rhombohedral AlLaO3, nitrogen incorporated on the oxygen sublattice complexed with strontium incorporated on the lanthanum sublattice (N_{O}–Sr_{La}), charge +2, atom: N with 2 O at 1.46 to 1.52 Å, 1 Al at 1.83 Å, 1 La at 2.40 Å and 1 Sr at 2.64 Å, part of the defect
functional: HSE06 ΔSCF on r2SCAN geometries
remark: such values missed their lab check
N 1s BE shift referenced to the nitrogen-on-oxygen defect with charge -1: 6.73 eV

baddeleyite (ZrO2), carbon incorporated on the oxygen sublattice complexed with fluorine incorporated on the oxygen sublattice (C_{O}–F_{O}), charge 0, spin 1/2, on the O site with 4 Zr at a mean 2.21 Å and the O site with 3 Zr at a mean 2.09 Å, about C1 symmetry, nucleus: Zr with 5 O at 2.03 to 2.30 Å, 1 C at 2.20 Å and 1 F at 2.35 Å, 2.2 Å from the atom with the most spin
functional: DD-PBE0 on HSE06 geometries
remark: this charge is never the stable one
Voronoi spin population of the atom: 0.034 electrons

bare hexagonal La2O3(0001) surface, surface O atom (bonded to 4 La; 0.6 Å below the adsorbate-free surface's top heavy atom) beside intact adsorbed pyridine, adsorbate coverage of 0.83 per nm²
functional: PBEsol ΔSCF on r2SCAN+rVV10 geometries
remark: its lab check passed, but had no case like this; a little less sure, as it converged slowly
O 1s binding energy (referenced to the vacuum level of the adsorbate-free surface, calibrated to one measured line): 533.27 eV

amorphous InGaZnO4 (cooled at 270 K/ps), O atom (neighbours In at 2.09 Å (which has 3 O), In at 2.20 Å (5 O), In at 2.30 Å (6 O); 3.23 Å from the defect) at an O vacancy (charge 0; the missing O was bonded to 3 In and 1 Ga; nearest metals In at 1.5 Å, In at 2.1 Å, In at 2.4 Å, Ga at 2.8 Å and In at 3.7 Å), 1 eV broadening, energy scale calibrated to ZnO's measured peak
functional: r2SCAN with half a core hole
remark: such values missed their lab check; a learned potential made the glass
rising-edge energy at 0.25 Mb in the O K-edge absorption spectrum: 530.24 eV
centroid energy of the O K-edge absorption spectrum between 528 and 548 eV: 537.86 eV
1st peak energy in O K-XANES (of 4 peaks): 533.2 eV
position of the 2nd of 4 oxygen K-edge absorption peaks: 537.8 eV
O K-edge photoabsorption peak location (no. 3 of 4): 540.8 eV
energy position of peak 4 of 4 in the O K-edge X-ray absorption near-edge structure: 544.0 eV

isolated Zr adatom on clean Ta-terminated θ-TaN(0001)
functional: rev-vdW-DF2
remark: the same calculation in r2SCAN+rVV10 missed its lab check on metal adatoms
E_b of the adatom relative to the free atom (negative = bound): -6.253 eV

non-crystalline In–Ga–Zn oxide with [In]:[Ga]:[Zn] = 5:1:3, O atom (bonded to 3 In and 1 Zn; 3.84 Å from the defect) at interstitial H (charge +1; as a hydroxyl; nearest metals Zn at 2.4 Å, Zn at 2.5 Å, Zn at 2.5 Å, In at 2.6 Å and In at 2.7 Å)
functional: LAK on r2SCAN geometries
remark: such values missed their lab check; a learned potential made the glass; the structure isn't a minimum in HSE06; includes a lasting rearrangement of the glass
NQCC C_Q for ¹⁷O: -2.54 MHz

one F atom replacing one O atom in amorphous Ga-Zn oxide (Ga:Zn atomic ratio 2:1), site: O, original bonds: O–Ga 1.82 Å, O–Ga 1.95 Å, O–Zn 1.98 Å
functional: HSE06 (relaxed in HSE06)
remark: a learned potential made the glass; not checked against measurements; one site in one model
incorporation energy of ½F2 into the O vacancy (initial charge 0, final charge +1, Fermi energy at the CBM, negative if exothermic): -3.84 eV
incorporation energy of ½F2 into the O vacancy (initial charge +2, final charge +1, Fermi energy at the CBM, negative if exothermic): -4.76 eV

amorphous In-Ga oxide (In:Ga = 1:2), O atom (bonded to 3 Ga at 1.82 to 2.15 Å), defect-free, quenched sample 6
functional: HSE06 on r2SCAN geometries
remark: such values missed their lab check; a learned potential made the glass
NQCC C_Q for ¹⁷O: 5.88 MHz

hexagonal GaN in P63mc, cleavage through a sheet of interstitial H in the (10-10) plane, WZ phase, H coverage of the plane 6.04 nm⁻² = 1 per 1×1 surface cell, cell charge q = 0, interlayer distance at the cut 1.84 Å, both surfaces Ga–N terminated
functional: DFT-r2SCAN
remark: not checked against measurements; the guests shear the closed cell, which makes the changes in the works too low
change in unrelaxed cleavage energy per H atom with respect to the pristine crystal: -3.21 eV
peak tensile stress in unrelaxed cleavage: 20.2 GPa
relative change in peak traction with respect to the pure crystal: -45.9 %

CCCHCO* → CHCC* + CO* on Rh(100)
functional: rev-vdW-DF2
length of the breaking C-C bond at the TS: 1.87 angstrom
abs(ν_imag) at the TS, rigid slab: 426 cm⁻¹
net adsorbate charge at the transition state from Bader analysis: -0.83 e
E_ZPE(TS) − E_ZPE(IS): -0.06 eV

formation of Mo(NH2NH)(OH)Cl3 from MoOCl3 and N2H4 via gas-phase addition
functional: transition-state theory with Eckart tunneling on ωB97M-V//ωB97X-D3(BJ)
remark: not checked against measurements; may be far slower at low pressure; the pair may be trapped as a complex
log10 of the per-collision reaction probability at 100 °C in the high-pressure limit: -12.5
log10 of the per-collision reaction probability at 200 °C in the high-pressure limit: -11.4
log10 of the per-collision reaction probability at 300 °C in the high-pressure limit: -10.6
log10 of the per-collision reaction probability at 400 °C in the high-pressure limit: -9.9

RuO(CH2CHCHCH2) on the (10-15) surface of ruthenium precovered with 8.9 oxygen atoms per nm², 1.35 nm² surface supercell
functional: rev-vdW-DF2
remark: the layer rearranges into a higher form than its reference, and a lower one may exist; the search may have missed a lower arrangement of the layer
shortest bond from adsorbate Ru to surface Ru: 2.47 angstrom
minimum adsorbate–surface C–Ru distance: 2.19 angstrom
minimum adsorbate–surface O–Ru distance: 2.01 angstrom
length of the longest C-C bond within the adsorbed species: 1.45 angstrom
longest Ru-C bond length in the adsorbate: 2.28 angstrom
internal Ru-O bond length of the adsorbate: 1.97 angstrom